Computed values

| Formula | Case | Theory | Remark | Harmonic free energy of adsorption at 10 Pa (200 °C) [eV] |
|---|---|---|---|---|
| Al(Me-amd)(CH3)2 adsorbed on Al/Sc-terminated Al3Sc(111) | Me-amd: N,N'-dimethylacetamidinate | r2SCAN+rVV10//rev-vdW-DF2 | the same calculation in rev-vdW-DF2 missed its lab check on binding energies | 0.27 |